DFT results

r2SCAN meta-GGA predicts that Nb₅Se₄ (space group I4/m, no. 87) ((110)-plane biaxial strain: +3%, cell clamped out of plane) has an average nearest-neighbor distance of 2.683 Å, a minimum first-shell distance around Se of 2.648 Å and a maximum first-shell bond length around selenium of 2.899 Å.
MACE-MPA-0 (machine-learned potential) gives Cu₄Zn₃ (space group I4/mmm, no. 139) an E_f of -0.06 eV per atom.